Simulation summary

formula	space group	system	functional	result
PbPt2O6	Pbcn	temperature: 300, grain: 50	Boltzmann equation in PET-MAD, on a structure that the potential relaxed and DFT didn't	average lattice thermal conductivity at room temperature from the Boltzmann transport equation with a machine-learned potential 10.01 W/m·K; κL along the highest-κL direction (BTE, MLIP, 300 K) 10.82 W/m·K; smallest principal value of the MLIP-based BTE lattice thermal conductivity tensor at room temperature 9.48 W/m·K; κph anisotropy ratio (max/min, 300 K, MLFF + BTE) 1.14; isotopically pure mean κL at room temperature (MLIP, BTE) 10.04 W/m·K; average phonon linewidth as a percentage of frequency at room temperature from a BTE calculation with a machine learning potential (MLP) 1.19 %
Al2Ge2S7	Pmn21	-	DFT-r2SCAN	K0 24 GPa
FeNbO8Ti2	Amm2	-	PBEsol, on the structure from r²SCAN+U	ε∞ (PBEsol) 8.89
Hf4N5	I4/m	(130) slab	DFT-r2SCAN	work function 2.62 eV
MgMoN4W	P2/m	(101) slab	DFT-r2SCAN	surface energy γ 2.77 J/m^2
BaO6Ru3	Cmcm	-	DFT-r2SCAN	K0 100 GPa
FeO3Y	R3c	-	r²SCANh	formation energy -2.85 eV per atom
C4NbTi3	I4/mmm	-	isotropic Eliashberg theory in PBEsol	superconducting transition temperature from isotropic Eliashberg theory 0.8 K
BiMnO4Pb	P21	-	r²SCAN+U	site magnetic moment (max.) 3.40 Bohr magnetons; net magnetization 0.41 T; energy by which FM order is favored over the best competing order 3 meV per magnetic atom
Ti2B3O8	C2	-	r²SCAN+U	K0 234 GPa
Cu2RaSnTe4	P3121	-	r²SCAN+rVV10	crystallographic density Dx 6.25 g/cm3; formation energy ΔEcp relative to the most competing phases 34 meV atom⁻¹; E_coh per atom 3.52 eV per atom
LiO6TaW	R3	-	DFT-HSE06	calculated band gap Eg 4.45 eV